Within PET-OMAD-S (machine-learned potential), Cs3KPd2Cl8 (Fmmm) is found to have an aggregate shear-wave velocity VS of 1.476 km/s and a Debye temperature from elastic constants of 150.4 K.
In the lab, SiO2 (phase not stated) shows an electron affinity of 0.9 eV. Within HSEsol, a (100)-oriented surface of rutile-type SiO2 (thickness t = 14.7 Å) is found to have an electron affinity (EA) of 3.51 eV.
Within HSE06@PBE, a (100) film of ZrO2 (about 8 Å thick, with Se for the outermost O) is found to have an electron affinity (EA) of 3.90 eV.
Within DFT (PBE), an ultrathin sheet of CdI2-type FeBr2 (number of layers: 2) is found to have a density of states N(E) averaged over approximately EF ± 0.2 eV of 0.865 states/eV per atom, a spin polarisation in the vicinity of the Fermi level of -100 % and a largest local spin magnetic moment μ_spin of 3.383 μB.